Relaxed structures from a DFT study of these cases:
- MoCl5 adsorbed on a full inhibitor layer of butanethiol (bound by BuSH → C4H9S* + ½ H2; 5.0 per nm²) on Mo(110), with half a layer of O in threefold hollows (2×1)
- the reaction [C4H9S]* + MoCl5 → Cl* + [C4H9S]MoCl4 at a full inhibitor layer of butanethiol (bound by BuSH → C4H9S* + ½ H2; 5.0 per nm²) on Mo(110), with half a layer of O in threefold hollows (2×1)
- the reaction MoCl5 → MoCl4* + Cl* at a full inhibitor layer of butanethiol (bound by BuSH → C4H9S* + ½ H2; 5.0 per nm²) on Mo(110), with half a layer of O in threefold hollows (2×1)
- MoCl5 adsorbed on a full inhibitor layer of butanethiol (bound by BuSH → C4H9S* + ½ H2; 5.0 per nm²), less one molecule per cell, on Mo(110), with half a layer of O in threefold hollows (2×1)
- the reaction MoCl5 → MoCl4* + Cl* at a full inhibitor layer of butanethiol (bound by BuSH → C4H9S* + ½ H2; 5.0 per nm²), less one molecule per cell, on Mo(110), with half a layer of O in threefold hollows (2×1)
- the reaction [C4H9S]* + MoCl5 → Cl* + [C4H9S]MoCl4* at a full inhibitor layer of butanethiol (bound by BuSH → C4H9S* + ½ H2; 5.0 per nm²), less one molecule per cell, on Mo(110), with half a layer of O in threefold hollows (2×1)

They can include metastable forms and reference structures, such as a clean host or a free molecule. Learned potentials proposed many of the starting structures, and made any amorphous part.

A slab (C32Cl5H72Mo105O13S8, net moment 1.9 μB), relaxed in r2SCAN+rVV10 with the first 52 atoms held:
235
Lattice="13.7045 0 0 -5.4097 13.2607 0 0 0 30" pbc="T T F"
Mo 2.164 0.51 6
Mo 9.016 0.51 6
Mo -0.361 1.53 6
Mo 6.492 1.53 6
Mo 3.967 2.55 6
Mo 10.819 2.55 6
Mo 1.443 3.57 6
Mo 8.295 3.57 6
Mo -1.082 4.59 6
Mo 5.77 4.59 6
Mo 3.246 5.61 6
Mo 10.098 5.61 6
Mo 0.721 6.63 6
Mo 7.573 6.63 6
Mo -1.803 7.65 6
Mo 5.049 7.65 6
Mo 2.525 8.671 6
Mo 9.377 8.671 6
Mo 0 9.691 6
Mo 6.852 9.691 6
Mo -2.525 10.711 6
Mo 4.328 10.711 6
Mo 1.803 11.731 6
Mo 8.655 11.731 6
Mo -0.721 12.751 6
Mo 6.131 12.751 6
Mo 0 0 8.223
Mo 6.852 0 8.223
Mo 4.328 1.02 8.223
Mo 11.18 1.02 8.223
Mo 1.803 2.04 8.223
Mo 8.655 2.04 8.223
Mo -0.721 3.06 8.223
Mo 6.131 3.06 8.223
Mo 3.606 4.08 8.223
Mo 10.459 4.08 8.223
Mo 1.082 5.1 8.223
Mo 7.934 5.1 8.223
Mo -1.443 6.12 8.223
Mo 5.41 6.12 8.223
Mo 2.885 7.14 8.223
Mo 9.737 7.14 8.223
Mo 0.361 8.161 8.223
Mo 7.213 8.161 8.223
Mo -2.164 9.181 8.223
Mo 4.688 9.181 8.223
Mo 2.164 10.201 8.223
Mo 9.016 10.201 8.223
Mo -0.361 11.221 8.223
Mo 6.492 11.221 8.223
Mo -2.885 12.241 8.223
Mo 3.967 12.241 8.223
Mo 2.189 0.497 10.421
Mo -0.349 1.532 10.434
Mo 1.467 3.537 10.434
Mo 8.328 3.574 10.423
Mo 5.777 4.584 10.414
Mo 3.277 5.614 10.425
Mo 0.73 6.616 10.423
Mo 5.068 7.655 10.441
Mo 6.873 9.697 10.432
Mo 4.347 10.714 10.433
Mo 1.817 11.733 10.41
Mo 8.679 11.729 10.422
Mo -0.711 12.739 10.436
Mo 9.037 0.526 10.457
Mo 6.512 1.524 10.465
Mo 3.984 2.55 10.466
Mo 10.835 2.558 10.467
Mo -1.061 4.589 10.488
Mo 10.143 5.628 10.482
Mo 7.579 6.623 10.466
Mo -1.799 7.641 10.459
Mo 2.558 8.671 10.478
Mo 9.385 8.671 10.458
Mo 0.011 9.676 10.453
Mo -2.513 10.705 10.496
Mo 6.158 12.762 10.501
Mo 6.85 0.032 12.635
Mo 1.799 2.06 12.636
Mo 1.291 5.129 12.622
Mo 7.902 5.122 12.613
Mo 0.374 8.232 12.641
Mo 6.506 11.281 12.643
Mo 0.201 0.013 12.658
Mo 4.332 1.044 12.701
Mo 11.316 1.079 12.734
Mo 8.75 2.06 12.68
Mo 6.272 3.114 12.663
Mo -0.703 3.157 12.709
Mo 3.711 4.083 12.651
Mo 5.379 6.138 12.701
Mo 9.838 7.126 12.658
Mo 2.891 7.175 12.661
Mo 7.249 8.207 12.733
Mo -2.154 9.195 12.713
Mo 4.883 9.223 12.681
Mo 8.966 10.193 12.749
Mo 2.25 10.272 12.655
Mo -0.174 11.265 12.687
Mo -2.802 12.241 12.685
Mo 3.955 12.29 12.683
Mo 10.445 4.087 12.763
Mo -1.283 6.158 12.832
O 8.387 0.403 13.836
O 6.009 1.466 13.798
O 3.344 2.436 13.822
O 0.986 3.51 13.799
O 9.406 5.503 13.831
O 7.021 6.513 13.803
O 4.472 7.578 13.848
O 1.984 8.642 13.759
O -0.503 9.614 13.832
O -3.104 10.639 13.832
O 5.579 12.672 13.796
O -1.632 4.483 13.922
O 8.073 11.672 13.853
S 13.023 1.301 14.539
S 5.186 4.48 14.542
S 0.534 6.37 14.536
S 3.83 10.569 14.493
S -1.201 12.582 14.523
S -2.443 7.446 14.567
S 9.914 2.66 14.722
S 8.423 8.873 14.748
H 7.594 2.54 15.403
H 3.061 4.053 15.622
H 8.274 4.179 15.559
H 6.414 9.979 15.553
H 6.43 12.853 15.709
C 8.443 3.12 15.771
H -2.738 11.368 15.894
C 4.067 4.232 16.003
H 0.608 4.511 16.046
H 9.487 6.656 15.965
C 7.374 9.717 16.003
C 12.425 0.442 16.056
H 10.929 5.634 16.084
C 10.569 6.666 16.096
H 2.935 9.023 16.07
C 3.044 10.11 16.099
H 2.051 10.566 16.099
C -1.926 12.055 16.141
H 4.662 2.185 16.228
C 0.285 5.547 16.166
H 6.853 6.935 16.239
H 7.91 10.637 16.239
H 7.377 0.477 16.266
H -0.783 5.546 16.375
H -4.879 12.614 16.407
H 11.77 1.17 16.536
H 4.099 5.186 16.535
H 5.409 7.87 16.518
H -0.476 10.521 16.508
H -2.331 12.97 16.583
C 4.56 3.079 16.854
H 2.148 6.31 16.913
C 13.563 0.021 16.958
C 6.362 7.576 16.98
C -0.874 11.406 17.019
H 9.673 0.949 17.083
H 4.921 10.172 17.13
H 4.047 11.691 17.147
C 8.703 2.866 17.241
H 5.558 3.31 17.242
C 1.088 6.323 17.197
H 0.785 7.378 17.179
C 7.211 8.821 17.22
C 3.923 10.606 17.229
H -0.038 12.098 17.174
C 7.563 0.586 17.339
H 0.442 0.887 17.288
C -2.714 7.445 17.322
H -3.118 8.462 17.25
H -1.623 7.549 17.362
C 8.826 1.394 17.621
H 2.617 2.527 17.606
H 9.588 3.414 17.567
H 8.199 8.529 17.596
H 6.689 1.064 17.787
H 7.86 3.305 17.792
H 6.826 11.835 17.848
H 2.228 12.844 17.766
C 3.598 2.804 18.008
H 6.761 9.425 18.018
Cl 12.163 3.255 18.052
H 5.522 5.902 18.098
H -2.282 10.29 18.199
C 7.572 12.568 18.179
C 6.111 6.806 18.27
H 4.314 0.791 18.372
C -1.474 11.007 18.367
H 9.153 11.109 18.443
H 9.403 6.617 18.517
H 3.438 3.722 18.586
H 1.138 4.689 18.607
H 10.908 5.749 18.641
C 0.924 5.762 18.605
C 10.488 6.757 18.587
C 3.357 10.252 18.599
H 9.072 1.345 18.686
H 7.049 6.497 18.737
H 3.291 9.162 18.694
H 2.332 10.627 18.674
H 12.44 0.034 18.79
H -1.935 11.883 18.834
C 4.112 1.709 18.931
H -0.124 5.857 18.909
H 0.046 9.539 18.859
H 5.571 7.419 18.997
C 8.636 11.883 19.02
H 2.872 6.388 19.325
C -0.441 10.409 19.309
H 5.044 2.008 19.417
H -4.329 12.608 19.365
C 1.819 6.471 19.61
H 0.332 11.141 19.553
H 4.265 11.921 19.649
H 3.382 1.482 19.709
H 1.576 7.536 19.675
H 5.224 10.443 19.693
C 4.203 10.833 19.725
H -3.329 8.522 19.849
C -2.874 7.527 19.853
H 8.2 11.412 19.903
H -1.793 7.653 19.953
Cl 0.686 2.185 20.147
H -0.9 10.087 20.245
Mo 12.139 2.962 20.325
Cl 9.896 3.731 20.416
H 1.705 6.039 20.604
H 10.478 6.991 20.735
H 3.787 10.589 20.703
Cl 11.506 0.992 21.233
Cl -0.9 4.66 21.647

A slab (C32Cl5H72Mo105O13S8, net moment 1.9 μB), relaxed in r2SCAN+rVV10 with the first 52 atoms held:
235
Lattice="13.7045 0 0 -5.4097 13.2607 0 0 0 30" pbc="T T F"
Mo 2.164 0.51 6
Mo 9.016 0.51 6
Mo -0.361 1.53 6
Mo 6.492 1.53 6
Mo 3.967 2.55 6
Mo 10.819 2.55 6
Mo 1.443 3.57 6
Mo 8.295 3.57 6
Mo -1.082 4.59 6
Mo 5.77 4.59 6
Mo 3.246 5.61 6
Mo 10.098 5.61 6
Mo 0.721 6.63 6
Mo 7.573 6.63 6
Mo -1.803 7.65 6
Mo 5.049 7.65 6
Mo 2.525 8.671 6
Mo 9.377 8.671 6
Mo 0 9.691 6
Mo 6.852 9.691 6
Mo -2.525 10.711 6
Mo 4.328 10.711 6
Mo 1.803 11.731 6
Mo 8.655 11.731 6
Mo -0.721 12.751 6
Mo 6.131 12.751 6
Mo 0 0 8.223
Mo 6.852 0 8.223
Mo 4.328 1.02 8.223
Mo 11.18 1.02 8.223
Mo 1.803 2.04 8.223
Mo 8.655 2.04 8.223
Mo -0.721 3.06 8.223
Mo 6.131 3.06 8.223
Mo 3.606 4.08 8.223
Mo 10.459 4.08 8.223
Mo 1.082 5.1 8.223
Mo 7.934 5.1 8.223
Mo -1.443 6.12 8.223
Mo 5.41 6.12 8.223
Mo 2.885 7.14 8.223
Mo 9.737 7.14 8.223
Mo 0.361 8.161 8.223
Mo 7.213 8.161 8.223
Mo -2.164 9.181 8.223
Mo 4.688 9.181 8.223
Mo 2.164 10.201 8.223
Mo 9.016 10.201 8.223
Mo -0.361 11.221 8.223
Mo 6.492 11.221 8.223
Mo -2.885 12.241 8.223
Mo 3.967 12.241 8.223
Mo 2.189 0.499 10.421
Mo -0.349 1.531 10.434
Mo 1.468 3.538 10.434
Mo 8.328 3.576 10.422
Mo 5.778 4.585 10.413
Mo 3.277 5.615 10.423
Mo 0.73 6.616 10.423
Mo 5.068 7.657 10.442
Mo 6.873 9.697 10.432
Mo 4.346 10.714 10.433
Mo 1.818 11.733 10.41
Mo 8.679 11.729 10.423
Mo -0.712 12.739 10.435
Mo 9.037 0.528 10.456
Mo 6.512 1.524 10.463
Mo 3.984 2.552 10.466
Mo 10.836 2.559 10.465
Mo -1.061 4.589 10.489
Mo 10.143 5.629 10.482
Mo 7.578 6.625 10.466
Mo -1.799 7.641 10.459
Mo 2.556 8.671 10.477
Mo 9.385 8.672 10.458
Mo 0.011 9.677 10.452
Mo -2.512 10.706 10.496
Mo 6.158 12.762 10.501
Mo 6.852 0.032 12.634
Mo 1.801 2.059 12.636
Mo 1.292 5.13 12.623
Mo 7.905 5.12 12.613
Mo 0.377 8.23 12.641
Mo 6.506 11.279 12.642
Mo 0.205 0.01 12.659
Mo 4.333 1.044 12.701
Mo 11.316 1.079 12.734
Mo 8.752 2.059 12.679
Mo 6.272 3.115 12.659
Mo -0.701 3.156 12.709
Mo 3.712 4.083 12.651
Mo 5.382 6.136 12.698
Mo 9.838 7.125 12.658
Mo 2.895 7.173 12.657
Mo 7.251 8.206 12.732
Mo -2.152 9.196 12.713
Mo 4.884 9.226 12.679
Mo 8.967 10.195 12.749
Mo 2.247 10.273 12.655
Mo -0.173 11.268 12.685
Mo -2.801 12.242 12.684
Mo 3.957 12.288 12.683
Mo 10.447 4.088 12.762
Mo -1.281 6.158 12.834
O 8.387 0.404 13.836
O 6.012 1.468 13.796
O 3.345 2.438 13.823
O 0.986 3.509 13.798
O 9.408 5.502 13.834
O 7.023 6.512 13.801
O 4.477 7.577 13.842
O 1.988 8.641 13.757
O -0.499 9.615 13.829
O -3.103 10.641 13.833
O 5.58 12.673 13.796
O -1.629 4.484 13.922
O 8.073 11.67 13.854
S 13.026 1.299 14.539
S 5.189 4.479 14.539
S 0.532 6.371 14.536
S 3.822 10.581 14.492
S -1.2 12.586 14.521
S -2.442 7.448 14.563
S 9.919 2.659 14.716
S 8.427 8.87 14.746
H 7.604 2.549 15.41
H 6.389 9.923 15.546
H 3.076 4.048 15.638
H 8.29 4.184 15.566
H 6.413 12.862 15.706
C 8.458 3.124 15.774
H -2.734 11.374 15.896
C 4.085 4.231 16.01
H 0.616 4.509 16.038
H 9.499 6.674 15.982
C 7.355 9.691 15.997
C 12.422 0.441 16.055
H 10.935 5.642 16.086
C 10.582 6.677 16.1
H 2.785 9.111 16.057
C 2.997 10.182 16.095
H 2.053 10.732 16.097
C -1.932 12.072 16.141
H 4.665 2.181 16.244
C 0.293 5.544 16.165
H 6.899 6.902 16.234
H 7.864 10.626 16.23
H 7.372 0.5 16.276
H -0.773 5.542 16.383
H -4.898 12.583 16.398
H 11.781 1.176 16.541
H 4.119 5.186 16.539
H 5.434 7.8 16.524
H -0.467 10.559 16.539
H -2.349 12.988 16.568
C 4.588 3.083 16.861
H 2.161 6.311 16.899
C 6.396 7.53 16.98
C -0.879 11.446 17.035
C 8.144 13.257 16.953
H 9.689 0.946 17.057
H 4.867 10.063 17.132
C 8.728 2.864 17.242
H 5.598 3.308 17.221
C 1.105 6.315 17.194
H 0.794 7.368 17.19
C 7.215 8.795 17.217
C 3.913 10.584 17.234
H 4.132 11.655 17.167
H -0.052 12.149 17.187
C 7.585 0.587 17.345
H 0.446 0.851 17.289
C -2.679 7.456 17.319
H -1.587 7.56 17.337
H -3.084 8.473 17.257
C 8.855 1.39 17.613
H 9.617 3.41 17.562
H 8.21 8.528 17.594
H 2.657 2.567 17.672
H 2.262 12.837 17.75
H 6.723 1.055 17.826
H 7.891 3.302 17.803
H 6.798 11.819 17.831
C 3.653 2.836 18.044
H 6.751 9.39 18.014
Cl 12.193 3.241 18.058
H 5.608 5.83 18.096
H -2.276 10.32 18.22
C 7.551 12.543 18.169
C 6.172 6.75 18.269
H 4.34 0.815 18.42
C -1.484 11.058 18.383
H 9.123 11.073 18.43
H 3.521 3.764 18.612
H 1.192 4.671 18.59
C 0.958 5.74 18.598
H 10.964 5.754 18.632
H 9.465 6.639 18.558
C 10.553 6.767 18.595
C 3.311 10.262 18.597
H 9.119 1.333 18.673
H 7.12 6.464 18.731
H 3.149 9.181 18.676
H 2.323 10.725 18.675
H 12.425 0.012 18.781
H -1.969 11.931 18.83
H -0.089 5.814 18.909
H 0.059 9.629 18.919
C 4.173 1.746 18.97
H 5.619 7.345 19.001
C 8.603 11.841 19.011
H 2.898 6.405 19.309
C -0.449 10.498 19.347
H 5.125 2.035 19.423
H -4.362 12.558 19.373
C 1.845 6.458 19.605
H 0.308 11.25 19.582
H 1.576 7.515 19.687
H 5.184 10.273 19.697
C 4.2 10.749 19.735
H 4.355 11.829 19.677
H 3.462 1.546 19.771
C -2.762 7.527 19.853
H -1.677 7.647 19.917
H -3.21 8.525 19.871
H 8.155 11.361 19.883
Cl 0.712 2.135 20.139
Mo 12.174 2.94 20.33
H -0.91 10.186 20.284
Cl 9.94 3.736 20.423
H 1.752 6.009 20.594
H 10.617 6.989 20.744
H 3.761 10.525 20.708
Cl 11.521 0.976 21.237
Cl -0.839 4.624 21.655

A slab (C32H72Mo104O13S8), relaxed in r2SCAN+rVV10 with the first 52 atoms held:
229
Lattice="13.7045 0 0 -5.4097 13.2607 0 0 0 27.5" pbc="T T F"
Mo 2.164 0.51 6
Mo 9.016 0.51 6
Mo -0.361 1.53 6
Mo 6.492 1.53 6
Mo 3.967 2.55 6
Mo 10.819 2.55 6
Mo 1.443 3.57 6
Mo 8.295 3.57 6
Mo -1.082 4.59 6
Mo 5.77 4.59 6
Mo 3.246 5.61 6
Mo 10.098 5.61 6
Mo 0.721 6.63 6
Mo 7.573 6.63 6
Mo -1.803 7.65 6
Mo 5.049 7.65 6
Mo 2.525 8.671 6
Mo 9.377 8.671 6
Mo 0 9.691 6
Mo 6.852 9.691 6
Mo -2.525 10.711 6
Mo 4.328 10.711 6
Mo 1.803 11.731 6
Mo 8.655 11.731 6
Mo -0.721 12.751 6
Mo 6.131 12.751 6
Mo 0 0 8.223
Mo 6.852 0 8.223
Mo 4.328 1.02 8.223
Mo 11.18 1.02 8.223
Mo 1.803 2.04 8.223
Mo 8.655 2.04 8.223
Mo -0.721 3.06 8.223
Mo 6.131 3.06 8.223
Mo 3.606 4.08 8.223
Mo 10.459 4.08 8.223
Mo 1.082 5.1 8.223
Mo 7.934 5.1 8.223
Mo -1.443 6.12 8.223
Mo 5.41 6.12 8.223
Mo 2.885 7.14 8.223
Mo 9.737 7.14 8.223
Mo 0.361 8.161 8.223
Mo 7.213 8.161 8.223
Mo -2.164 9.181 8.223
Mo 4.688 9.181 8.223
Mo 2.164 10.201 8.223
Mo 9.016 10.201 8.223
Mo -0.361 11.221 8.223
Mo 6.492 11.221 8.223
Mo -2.885 12.241 8.223
Mo 3.967 12.241 8.223
Mo 2.192 0.508 10.412
Mo -0.352 1.535 10.416
Mo 1.468 3.551 10.437
Mo 8.325 3.569 10.434
Mo 5.779 4.58 10.413
Mo 3.263 5.607 10.421
Mo 0.724 6.623 10.423
Mo 6.874 9.69 10.441
Mo 4.352 10.702 10.433
Mo 1.824 11.728 10.407
Mo 8.679 11.728 10.429
Mo -0.71 12.745 10.429
Mo 9.038 0.516 10.464
Mo 6.516 1.517 10.46
Mo 3.994 2.56 10.462
Mo 10.824 2.557 10.465
Mo -1.063 4.592 10.491
Mo 10.14 5.629 10.488
Mo 7.589 6.618 10.471
Mo -1.809 7.643 10.463
Mo 5.074 7.639 10.462
Mo 2.555 8.671 10.473
Mo 9.391 8.677 10.467
Mo 0.004 9.693 10.472
Mo -2.527 10.726 10.464
Mo 6.158 12.759 10.497
Mo 0.188 0.018 12.647
Mo 6.841 0.025 12.636
Mo 1.795 2.054 12.6
Mo 7.894 5.126 12.627
Mo 2.893 7.169 12.645
Mo 0.39 8.238 12.596
Mo -0.194 11.258 12.646
Mo 4.336 1.022 12.704
Mo 11.321 1.056 12.698
Mo 8.731 2.069 12.714
Mo 6.264 3.102 12.686
Mo -0.71 3.152 12.677
Mo 3.722 4.082 12.669
Mo 1.271 5.159 12.654
Mo 5.379 6.146 12.658
Mo 9.799 7.128 12.655
Mo 7.253 8.201 12.742
Mo -2.154 9.187 12.738
Mo 4.862 9.242 12.692
Mo 2.264 10.264 12.656
Mo 6.498 11.278 12.651
Mo -2.796 12.224 12.666
Mo 3.945 12.289 12.683
Mo 10.444 4.085 12.77
Mo 8.969 10.195 12.763
Mo -1.243 6.182 12.878
O 8.386 0.388 13.844
O 6.001 1.441 13.823
O 3.311 2.422 13.805
O 0.98 3.483 13.767
O 9.405 5.512 13.844
O 6.977 6.5 13.817
O 4.481 7.559 13.828
O 1.964 8.588 13.757
O -0.467 9.644 13.811
O 5.566 12.668 13.806
O -1.628 4.473 13.909
O -3.109 10.648 13.862
O 8.078 11.686 13.854
S 12.987 1.31 14.532
S -2.409 7.563 14.476
S 5.23 4.325 14.618
S 3.802 10.548 14.558
S -1.397 12.76 14.61
S 9.888 2.702 14.74
S 0.537 6.26 14.708
S 8.359 8.889 14.782
H 8.044 4.116 15.405
H 6.71 10.528 15.499
H 2.358 0.877 15.646
H 0.385 4.09 15.749
H 1.771 9.941 15.723
H -3.55 12.425 15.65
H 11.28 0.29 15.895
H 4.726 2.361 15.89
H 3.383 3.516 15.937
C 7.146 9.632 15.947
C -2.725 13.114 15.852
C 4.465 3.412 16.038
C 8.775 3.524 15.956
C 2.822 9.954 16.013
C 12.328 0.53 16.071
C 0.116 5.098 16.07
H 6.355 8.886 16.078
H -1.892 9.847 16.127
H -0.968 5.12 16.202
H 3.142 8.921 16.171
H 7.48 12.858 16.185
H 10.162 5.097 16.274
C -2.442 7.787 16.301
H 8.251 2.717 16.479
H 10.208 7.921 16.548
H -0.55 8.788 16.518
H 7.078 5.709 16.64
H -2.087 6.845 16.72
H 8.372 6.871 16.677
C -1.607 8.981 16.732
C 9.604 4.386 16.891
H 12.059 2.449 16.975
H 2.766 11.871 16.97
H 8.594 10.726 17.096
C 12.526 1.49 17.227
H 1.943 5.451 17.151
C 3.076 10.847 17.21
C 0.862 5.533 17.321
C 7.819 6.165 17.298
C 7.841 9.945 17.262
C -2.198 12.957 17.265
H 4.13 0.282 17.386
H -0.111 1.693 17.361
H 6.052 3.811 17.432
H 10.34 3.758 17.405
C 4.971 3.962 17.356
H 4.807 5.045 17.394
H 4.148 10.887 17.426
H -1.924 11.912 17.434
H 0.666 6.593 17.519
H 8.386 9.059 17.608
C 8.761 5.141 17.92
H 6.327 11.274 18.013
H 7.282 6.729 18.065
H -4.183 12.894 18.094
H 1.992 1.207 18.185
C -1.811 9.29 18.218
H 1.252 10.304 18.213
C 2.181 0.133 18.301
H 0.697 3.65 18.339
C 6.863 10.379 18.347
H 10.868 0.738 18.367
H -2.862 9.554 18.386
C 2.323 10.351 18.441
C 11.933 0.948 18.523
H 4.438 2.219 18.5
C 4.28 3.301 18.544
H 3.197 3.453 18.459
H 8.195 4.422 18.524
C 0.462 4.702 18.534
H 6.105 9.598 18.477
H -1.229 10.183 18.464
H 9.439 5.646 18.617
H -0.627 4.746 18.654
H 2.634 9.323 18.664
H 6.994 13.25 18.761
H -1.978 7.254 18.99
H -0.344 7.919 19.023
C -1.4 8.165 19.159
H 11.623 2.862 19.5
H 2.219 12.258 19.461
H 8.316 11.43 19.572
C 12.109 1.903 19.696
H 2.227 5.14 19.715
C 7.556 10.65 19.676
C 2.559 11.238 19.655
C -2.788 13.096 19.727
C 1.14 5.157 19.818
H -0.537 2.104 19.88
C 4.781 3.841 19.876
H 4.639 4.924 19.937
H 3.624 11.286 19.9
H -2.659 12.022 19.877
H 3.578 0.317 19.95
H 5.848 3.643 19.999
H 8.059 9.752 20.043
H 0.85 6.178 20.074
H -1.542 8.453 20.203
H 6.85 10.976 20.442
H 1.89 0.19 20.457
H 2.029 10.87 20.535
H 11.683 1.491 20.612
H 4.255 3.388 20.719
H 0.875 4.515 20.661

A slab (C32Cl5H72Mo105O13S8, net moment 2.3 μB), relaxed in r2SCAN+rVV10 with the first 52 atoms held:
235
Lattice="13.7045 0 0 -5.4097 13.2607 0 0 0 30" pbc="T T F"
Mo 2.164 0.51 6
Mo 9.016 0.51 6
Mo -0.361 1.53 6
Mo 6.492 1.53 6
Mo 3.967 2.55 6
Mo 10.819 2.55 6
Mo 1.443 3.57 6
Mo 8.295 3.57 6
Mo -1.082 4.59 6
Mo 5.77 4.59 6
Mo 3.246 5.61 6
Mo 10.098 5.61 6
Mo 0.721 6.63 6
Mo 7.573 6.63 6
Mo -1.803 7.65 6
Mo 5.049 7.65 6
Mo 2.525 8.671 6
Mo 9.377 8.671 6
Mo 0 9.691 6
Mo 6.852 9.691 6
Mo -2.525 10.711 6
Mo 4.328 10.711 6
Mo 1.803 11.731 6
Mo 8.655 11.731 6
Mo -0.721 12.751 6
Mo 6.131 12.751 6
Mo 0 0 8.223
Mo 6.852 0 8.223
Mo 4.328 1.02 8.223
Mo 11.18 1.02 8.223
Mo 1.803 2.04 8.223
Mo 8.655 2.04 8.223
Mo -0.721 3.06 8.223
Mo 6.131 3.06 8.223
Mo 3.606 4.08 8.223
Mo 10.459 4.08 8.223
Mo 1.082 5.1 8.223
Mo 7.934 5.1 8.223
Mo -1.443 6.12 8.223
Mo 5.41 6.12 8.223
Mo 2.885 7.14 8.223
Mo 9.737 7.14 8.223
Mo 0.361 8.161 8.223
Mo 7.213 8.161 8.223
Mo -2.164 9.181 8.223
Mo 4.688 9.181 8.223
Mo 2.164 10.201 8.223
Mo 9.016 10.201 8.223
Mo -0.361 11.221 8.223
Mo 6.492 11.221 8.223
Mo -2.885 12.241 8.223
Mo 3.967 12.241 8.223
Mo 2.193 0.513 10.416
Mo -0.355 1.536 10.421
Mo 1.467 3.55 10.431
Mo 8.308 3.552 10.428
Mo 5.777 4.584 10.415
Mo 3.276 5.616 10.42
Mo 0.718 6.623 10.421
Mo 5.074 7.644 10.417
Mo 6.881 9.691 10.434
Mo 4.348 10.697 10.428
Mo 1.814 11.726 10.438
Mo 8.686 11.732 10.426
Mo 9.033 0.507 10.471
Mo 6.521 1.535 10.478
Mo 10.819 2.548 10.454
Mo 3.992 2.559 10.462
Mo -1.061 4.595 10.47
Mo 10.136 5.609 10.5
Mo 7.579 6.616 10.467
Mo -1.806 7.638 10.454
Mo 2.56 8.671 10.482
Mo 9.386 8.667 10.451
Mo 0.017 9.699 10.474
Mo -2.52 10.731 10.453
Mo -0.712 12.754 10.455
Mo 6.161 12.754 10.488
Mo 0.188 0.045 12.627
Mo 1.794 2.076 12.601
Mo 3.704 4.087 12.636
Mo 7.892 5.12 12.617
Mo 2.893 7.176 12.63
Mo 0.4 8.236 12.588
Mo -0.266 11.231 12.649
Mo 6.527 11.268 12.643
Mo 3.997 12.255 12.65
Mo 6.888 0.001 12.681
Mo 11.264 1.073 12.679
Mo 6.256 3.09 12.664
Mo -0.733 3.165 12.689
Mo 10.435 4.129 12.668
Mo 1.248 5.153 12.652
Mo 5.385 6.126 12.701
Mo 9.772 7.139 12.663
Mo 7.251 8.212 12.734
Mo -2.17 9.163 12.708
Mo 4.88 9.18 12.665
Mo 9.003 10.208 12.734
Mo -2.809 12.256 12.726
Mo 4.304 1.012 12.752
Mo 8.761 2.152 12.849
Mo 2.319 10.286 12.762
Mo -1.246 6.179 12.875
O 8.515 0.354 13.82
O 5.993 1.45 13.792
O 3.316 2.482 13.81
O 0.969 3.498 13.776
O 9.438 5.468 13.811
O 7.023 6.528 13.817
O 4.458 7.542 13.847
O 1.949 8.551 13.777
O -0.541 9.588 13.787
O 8.106 11.702 13.832
O 5.59 12.667 13.779
O -1.727 4.446 13.911
O -3.07 10.631 13.856
S 12.895 1.364 14.441
S -2.414 7.544 14.437
S 5.145 4.513 14.533
S 4.004 10.382 14.581
S 0.506 6.258 14.69
S 8.435 8.906 14.728
Cl 1.098 11.665 14.672
S -1.711 12.991 14.782
H 1.841 1.196 15.272
S 8.762 2.56 15.332
H 7.948 4.841 15.491
H 6.841 10.559 15.553
H 3.172 5.239 15.692
H 2.636 8.738 15.695
H -3.879 12.756 15.672
C 2.253 0.311 15.76
H 0.684 4.21 15.928
H 11.614 0.131 16.005
H 3.56 3.525 15.996
C 3.965 4.538 15.966
C 7.429 9.758 16.004
C 12.552 0.67 16.106
H -0.933 4.893 16.075
C 0.131 5.136 16.102
H 10.19 5.274 16.135
C 3.232 9.569 16.064
C 8.397 4.135 16.186
C -2.409 7.718 16.254
H -1.892 9.811 16.341
H 7.951 13.215 16.272
H -0.517 8.728 16.429
H 6.751 8.99 16.373
H 10.247 7.832 16.528
H 2.578 10.347 16.463
H -2.053 6.754 16.622
H 8.332 7.169 16.74
H 4.861 8.33 16.703
H 8.931 11.106 16.742
Cl 4.171 12.658 16.715
Cl 5.781 1.775 16.778
C -1.552 8.859 16.761
H 7.633 3.854 16.913
C 9.606 4.737 16.886
H 11.688 2.436 16.959
Mo 7.887 0.889 17.143
C 4.237 9.136 17.104
C 8.333 10.267 17.112
C 2.578 0.613 17.213
C 12.501 1.737 17.181
H -0.273 2.316 17.187
H 5.673 4.419 17.23
C 4.7 4.912 17.24
H 3.191 1.516 17.266
H 10.239 3.939 17.281
H 4.887 5.991 17.258
H 1.628 6.052 17.341
C 0.553 5.844 17.378
H 0.066 6.822 17.444
H 9.047 9.486 17.394
H 4.89 9.97 17.373
H 7.145 6.17 17.549
H -1.172 12.549 17.508
H 1.623 0.855 17.703
C 8.11 6.661 17.682
H -2.73 11.841 17.917
C 9.195 5.652 18.043
C -2.135 12.762 17.981
H 2.877 7.79 18.092
H 6.828 11.468 18.085
H 3.538 3.478 18.345
C -1.631 8.869 18.292
C 7.535 10.672 18.347
H 10.085 6.174 18.413
C 3.507 8.648 18.356
H 11.328 0.548 18.529
C 12.276 1.091 18.549
C 3.968 4.472 18.508
H 7.991 7.415 18.464
Cl 1.517 12.49 18.509
H 0.787 4.091 18.596
H -0.833 4.754 18.601
C 0.226 5.032 18.623
H -2.59 9.302 18.599
H -0.421 10.647 18.554
H 13.06 0.346 18.721
H 3.131 5.145 18.712
H -1.639 7.835 18.66
H 0.475 9.144 18.688
H 2.833 9.438 18.702
H 6.926 9.819 18.664
Cl 8.727 2.108 18.858
H 8.844 5.028 18.871
C -0.477 9.625 18.926
H 5.223 7.559 19.119
H -4.636 11.948 19.207
C -1.904 13.154 19.433
H 4.159 0.768 19.485
H 11.535 2.879 19.527
H 5.691 3.672 19.538
C 4.47 8.268 19.472
C 8.427 11.113 19.498
C 12.27 2.088 19.699
C 4.907 4.415 19.707
H -0.456 2.555 19.828
H 4.994 9.149 19.847
H 9.082 10.298 19.82
H 2.565 0.141 19.933
H 5.39 5.379 19.881
C 0.533 5.785 19.91
H 1.588 6.067 19.964
H -0.052 6.706 19.974
H -0.57 9.665 20.013
H -1.42 12.355 19.994
H 3.947 7.809 20.314
H 7.839 11.43 20.361
H 12.006 1.595 20.635
H 4.374 4.139 20.618
H 0.304 5.181 20.789
